Calculated properties

[binary-encounter-Bethe (BEB) theory on G0W0 levels//ωB97X-D3(BJ)] gaseous SiF2(NH2), name: amidodifluorosilicon (remark: not checked against measurements): electron energy at the ionization cross section maximum = 92 eV
[HSE06 ΔSCF on r2SCAN+rVV10 geometries] hydroxylated monoclinic ZrO2(001), with 7.5 bridging OH per nm², Zr atom (in C9H24N3Zr; bonded to 3 N, and to 3 O of the surface) of the adsorbed product of the step O-H* + Zr(NEtMe)4 → O-Zr(NEtMe)3* + HNEtMe, coverage 0.93 per nm² (remark: not checked against measurements; the product may have lower forms; less sure for a transition metal in a compound): core-level Zr 3d5/2 binding-energy shift (relative to Zr bonded to 4 N in gaseous Zr(NEtMe)4) = 0.54 eV